Compound	Space group	System	Method	Remark	Minimum principal value of the onsite force-constant tensor Φ_ii of the tantalum atom [eV/Å²]	Intermediate principal value of the onsite force-constant tensor Φ_ii of the tantalum atom [eV/Å²]	Maximum principal value of the onsite force-constant tensor Φ_ii of the tantalum atom [eV/Å²]
wurtzite GaN	P6_3mc	interstitial Ta (Ta_i), charge state +3	HSE06	rough, as a distortion around the defect is nearly unstable	17.1	32.2	44.4
4H-CSi	-	Ta on the C site (Ta_C), 4H, Ta_C(k), q = +3, Ta atom relaxed off-site, akin to an Ta_i–vacancy complex	r2SCAN	-	26.5	39.9	40.2